HSE06 on r²SCAN geometries run on GaAs (F-43m), P on As's site at the Ga core of the 90° Shockley partial, Burgers vector 1/6⟨112⟩, line along ⟨110⟩, glide plane (111), core structure: glide set, with the double-period reconstruction, one defect per 16.0 Å of line (remark: the same calculation in r2SCAN missed its lab check in Si) finished: binding energy to the dislocation (positive if they attract, charge 0) = 0.10 eV
r²SCAN run on Si (Fd-3m, cubic), undissociated screw dislocation with interstitial Ta at its core,, Burgers vector 1/2⟨110⟩, line along ⟨110⟩, core structure: glide set, reconstructed with a double period, one defect per 15.4 Å of line (remark: this method missed its lab check) finished: binding energy to the dislocation (positive if they attract, Fermi level 0.21 eV above the valence band) = 1.19 eV, binding energy to the dislocation (positive if they attract, Fermi level 0.57 eV above the valence band) = 1.38 eV
HSE06 on r²SCAN geometries run on SiC (P63mc), N on Si's site at the C core of the basal 90° Shockley partial, 4H polytype, Burgers vector 1/3⟨1-100⟩, line along ⟨11-20⟩, glide plane (0001), core structure: glide set, with the single-period reconstruction, one defect per 12.3 Å of line (remark: the same calculation in r2SCAN missed its lab check in Si) finished: binding energy to the dislocation (positive if they attract, charge +1) = 1.99 eV, binding energy to the dislocation (positive if they attract, charge 0) = 2.24 eV, binding energy to the dislocation (positive if they attract, charge -1) = 2.20 eV
r²SCAN run on Ge (Fd-3m, cubic), substitutional Mn on the Ge site at the 90° Shockley partial dislocation, Burgers vector 1/6⟨112⟩, line along ⟨110⟩, glide plane (111), core structure: glide set, with the double-period reconstruction, one defect per 16.1 Å of line (remark: this method missed its lab check in Si) finished: binding energy to the dislocation (positive if they attract, Fermi level at mid-gap, charge -1 at the core and -2 in the bulk) = 1.10 eV, binding energy to the dislocation (positive if they attract, charge -1) = 0.98 eV
r²SCAN run on AlAs (F-43m, cubic), Be_Al at the Al core of the 30° Shockley partial dislocation, Burgers vector 1/6⟨112⟩, line along ⟨110⟩, glide plane (111), core structure: glide set, with its core atoms paired along the line, one defect per 16.1 Å of line (remark: this method missed its lab check in Si; includes the potential of a charged line, which depends on the cell) finished: binding energy to the dislocation (positive if they attract, Fermi level 0.69 eV above the valence band) = 1.11 eV, binding energy to the dislocation (positive if they attract, Fermi level 1.4 eV above the valence band) = -0.12 eV